Ta3Sb (Pm-3n, No. 223); r2SCAN meta-GGA; Ta RMS displacement per axis at 298 K: 0.057 Å; Sb RMS displacement per axis at 298 K: 0.061 Å
Hf2Si (I4/mcm, No. 140); r2SCAN meta-GGA; Hf RMS displacement per axis at 298 K: 0.057 Å; Si RMS displacement per axis at 298 K: 0.063 Å